| crystal | system | method | remark | harmonic wavenumber (intensity-weighted mean) [cm-1] |
|---|---|---|---|---|
| Ru(0001) with no preadsorbed species | band of the umbrella of CH3 bonded to Si (2 modes per cell) at the reacting site after the step SiMe3* → SiMe2* + Me* (earlier: SiMe3(NMe2) dissociates at its bond to NMe2), cell covering 1.0 square nanometres | rev-vdW-DF2 | such values missed their lab check in r2SCAN+rVV10; the product may have lower forms | 1215 |